Calculated properties

With LDA, we obtain for BSe in No. 164 (remark: without LO-TO splitting) a maximum zone-center phonon frequency (no LO-TO splitting) of 1051 cm-1. Calculations on CdTi2Mo in P4/mmm with PET-OMat-S (machine-learned potential) (remark: without LO-TO splitting) yield a maximum zone-center phonon frequency (no LO-TO splitting) of 277 cm-1. Calculations on BiK3Se4 in No. 12 (in the Ag3BiSe4 lattice) with PBEsol yield a mean nearest-neighbour (NN) spacing of 2.710 Å and an average distance from the K site to its first coordination shell of 2.837 Å. With HSE06, we obtain for AgSiSb in No. 160 a calculated smallest direct gap of 2.135 eV.